ordered Ga0.5Al0.5Sb (space group #122); r²SCAN; K_0: 55 GPa